Simulation summary

Q: What does ωB97M-V//ωB97X-D3(BJ) give for the vapor-phase conversion of Al(CH3)2Cl and NH2 into Al(CH2)(CH3)Cl and NH3 by an abstraction mechanism?
A: The Eckart tunnelling correction κ for the highest-energy TS at 100 °C is 1, the Eckart tunnelling correction κ for the highest-energy TS at 200 °C is 1, the Eckart tunnelling correction κ for the highest-energy TS at 300 °C is 1 and the Eckart tunnelling correction κ for the highest-energy TS at 400 °C is 1.

Task: estimate the PBEsol on rescaled r²SCAN geometries result for cleavage through a sheet of Bi on Cu sites in the (111) plane of Cu [Fm-3m] (2.01 Bi per nm² or 1 per 9 primitive cells of the plane, neutral cell, cut between atomic planes 2.06 Å apart) (remark: not checked against measurements).
Answer: W_sep(with Bi) − W_sep(pure) per Bi atom for rigid cleavage -1.72 eV, peak cohesive stress in unrelaxed cleavage, approximated by the stress at r2SCAN's peak-stress opening 20.0 GPa and estimated change in peak cohesive stress (σ_max − σ_max,pure)/σ_max,pure at the r2SCAN peak-traction opening -15.9 %

Q: What does RPBE//rev-vdW-DF2 give for the reaction Sc(N(CH3)2)3* → Sc(CH3NCH2)(N(CH3)2)2* + H* on Sc/Si-terminated ScSi(010) (axes c < a < b) (remark: this method puts whole depositions too far uphill)?
A: The ΔEr (each adsorbed species calculated separately) is -0.46 eV.

Task: estimate the r²SCAN+rVV10 result for the reaction O-Al(iBu)2* + H2O → O-Al(iBu)(OH)* + isobutane (co-reactant's ligand exchange; following O-H* + Al(iBu)3 → O-Al(iBu)2* + isobutane; the grafted Al is bonded to one O and one OH of the surface) on low-cristobalite SiO2(101) carrying 4.9 single (Q³) SiOH groups per 100 Å² (1.63 nm² cell).
Answer: highest occupied level of the slab relative to the vacuum level after the reaction and removal of any gaseous product -7.03 eV, E_LUMO of the reacted slab vs. vacuum (any gas-phase product removed) -1.51 eV and change in outward dipole moment per cell from the pre-reaction to the post-reaction surface (any gaseous product removed) 0.21 e Å